Calculated properties

Zn3BeTe4 (space group P-43m, cubic), -1.5% biaxial strain parallel to (001)
functional: BLYP+D3(BJ)-ATM
theoretical band gap E_g: 1.8 eV

AuAg (space group P4/nmm)
functional: PET-MAD-S 1.6 (machine-learned potential)
E_form: 0.0 eV per atom
observed: Ag0.5Au0.5 (alloy, Fm-3m): formation enthalpy = -0.95 kcal/mol (solid solution)